crystal & symmetry & case & functional & remark & result \\
\hline
MgTaAu2 & I4/mmm & - & HSE06 & - & N(E) within ~0.2 eV of EF 0.399 states/eV per atom; average Fermi velocity 5.796 10⁵ m/s \\
Sc1 Zn6 Zr2 & #191 & - & TM & doubtful: the cell isn't fully relaxed & N(E) within ~0.2 eV of EF 0.682 states/eV per atom \\
Ca1 Ir2 Zr2 & #139 & +3% (001) biaxial strain, out-of-plane dimension fixed & PBEsol & - & N(E) within ~0.2 eV of EF 0.774 states/eV per atom; strain energy Es 31.16 meV/atom; mean in-plane stress (negative in compression) 7.116 GPa \\
Ge1 Hf2 N1 & #194 & biaxial ε∥ = -2.4%, (0001) plane & LAK & - & N(E) within ~0.2 eV of EF 0.326 states/eV per atom; strain energy Es 13.21 meV/atom; mean in-plane stress (negative in compression) -5.737 GPa \\
Co2 Fe1 Ga1 & #225 & -1.5% axial strain in the [111] direction & LDA & - & N(E) within ~0.2 eV of EF 0.368 states/eV per atom; average Fermi velocity 4.905 10⁵ m/s; degree of spin polarisation around EF 24.03 %; maximum local spin moment 2.648 μB \\
Cu2 Mo1 Ni1 & #123 & - & LDA & - & N(E) within ~0.2 eV of EF 1.526 states/eV per atom; average Fermi velocity 2.415 10⁵ m/s \\
Ga1 Ti2 & #71 & - & PBEsol+SOC & - & N(E) within ~0.2 eV of EF 0.755 states/eV per atom; average Fermi velocity 2.614 10⁵ m/s \\
Cu1 In1 Sr1 & #12 & in the SrAgIn lattice & HISS & - & N(E) within ~0.2 eV of EF 0.341 states/eV per atom \\
A15 Cr3Ge & - & biaxial ε∥ = -2%, (001) plane & r²SCAN & - & N(E) within ~0.2 eV of EF 0.708 states/eV per atom; strain energy Es 16.68 meV/atom; mean in-plane stress (negative in compression) -11.81 GPa \\
nickel diphosphide (NiP2) & #58 & - & mBEEF & - & N(E) within ~0.2 eV of EF 0.161 states/eV per atom \\
LiNiP & P4/nmm & on the lattice of RhNiP & HISS & - & N(E) within ~0.2 eV of EF 0.470 states/eV per atom \\
W3Ge & P4/mmm & - & LDA & - & N(E) within ~0.2 eV of EF 0.831 states/eV per atom; average Fermi velocity 4.569 10⁵ m/s \\
Co1 Mg2 Sn1 & #194 & -1% axial strain in the [11-20] direction & v2-sregTM & - & N(E) within ~0.2 eV of EF 0.558 states/eV per atom \\
HfZnBi & I4/mmm & - & r2SCAN+D3(BJ)+SOC & - & N(E) within ~0.2 eV of EF 0.455 states/eV per atom \\
Ge4 Ni2 Ta1 Ti1 & #99 & external pressure of 10 GPa & PBEsol & - & N(E) within ~0.2 eV of EF 0.721 states/eV per atom; degree of spin polarisation around EF -0.45 %; maximum local spin moment 0.140 μB \\
Ce1 Ir1 Si3 & #107 & in the LuIrSi3 lattice & LDA (VWN) & - & N(E) within ~0.2 eV of EF 1.063 states/eV per atom \\
chromium monoboride (CrB) & #63 & - & LDA & - & N(E) within ~0.2 eV of EF 0.678 states/eV per atom; average Fermi velocity 3.368 10⁵ m/s \\
La2 Mg1 & #123 & - & PBEsol & - & N(E) within ~0.2 eV of EF 1.227 states/eV per atom; direction-averaged ωp 3.449 eV; intraband plasma energy for polarisation parallel to the basal plane 3.687 eV; bare c-axis plasma frequency ωp,c 2.916 eV; ρ0λ averaged over transport directions 15.35 10⁻¹⁶ Ω m²; basal-plane ρλ 13.12 10⁻¹⁶ Ω m² \\
Mo1 Nb1 Se1 Te3 & #156 & - & PBEsol+SOC & - & N(E) within ~0.2 eV of EF 0.611 states/eV per atom \\
Fe1 Ga1 & #63 & - & r²SCAN & not the ground state & N(E) within ~0.2 eV of EF 0.423 states/eV per atom; average Fermi velocity 4.884 10⁵ m/s; degree of spin polarisation around EF -38.31 %; maximum local spin moment 2.546 μB \\
scandium monotelluride (ScTe) & #187 & - & r²SCAN & - & N(E) within ~0.2 eV of EF 1.336 states/eV per atom; average Fermi velocity 2.583 10⁵ m/s; direction-averaged ωp 3.524 eV; intraband plasma energy for polarisation parallel to the basal plane 3.607 eV; bare c-axis plasma frequency ωp,c 3.350 eV; ρ0λ averaged over transport directions 12.38 10⁻¹⁶ Ω m² \\
ditantalum silicide (Ta2Si) & #140 & +2.4% strain along the [100] axis, no transverse cell relaxation & rSCAN & - & N(E) within ~0.2 eV of EF 0.509 states/eV per atom; strain energy Es 9.564 meV/atom; applied uniaxial stress (σ > 0 for tension) 7.934 GPa \\
C3 Hf1 Nb1 Ta1 & #44 & in the VHfTaC3 lattice & PBEsol & - & N(E) within ~0.2 eV of EF 0.276 states/eV per atom; direction-averaged ωp 6.590 eV; ρ0λ averaged over transport directions 9.263 10⁻¹⁶ Ω m² \\
Cu1 Ir1 Pt4 & #97 & - & HSE06 & - & N(E) within ~0.2 eV of EF 0.732 states/eV per atom \\
Al2 Ti5 & #12 & external pressure of 12 GPa & SCAN+rVV10 & doubtful: the average over energy may be far from the value at the Fermi level itself, and can even change the other way & N(E) within ~0.2 eV of EF 0.918 states/eV per atom \\
Ag1 Ca3 In2 & #123 & - & LDA & doubtful & N(E) within ~0.2 eV of EF 0.492 states/eV per atom \\
As1 La2 Te1 & #166 & biaxial ε∥ = -0.5%, (11-20) plane & r²SCAN & - & N(E) within ~0.2 eV of EF 0.438 states/eV per atom; average Fermi velocity 5.431 10⁵ m/s; strain energy Es 0.590 meV/atom; mean in-plane stress (negative in compression) -0.598 GPa \\
Al2 Ni1 & #189 & in the IrAl2 lattice & PBEsol & - & N(E) within ~0.2 eV of EF 0.393 states/eV per atom \\
Ga1 Si1 Ti1 & #63 & external pressure of 9 GPa & HISS & - & N(E) within ~0.2 eV of EF 0.284 states/eV per atom \\
B1 Si2 Ta6 & #189 & - & HSE06 & - & N(E) within ~0.2 eV of EF 0.799 states/eV per atom \\
Cu1 Ge2 Ru1 Sr1 & #119 & - & r2SCAN+rVV10 & - & N(E) within ~0.2 eV of EF 0.587 states/eV per atom \\
Au1 La1 Pd2 & #160 & - & PBEsol+SOC & - & N(E) within ~0.2 eV of EF 0.547 states/eV per atom \\